Crystal & Space group & Functional & Calculated smallest direct gap [eV] & Median energy of the optical transitions [eV] \\
\hline
AlGaTe$_3$ & Cmc2$_1$ & HSE12 & 1.698 & 4.898 \\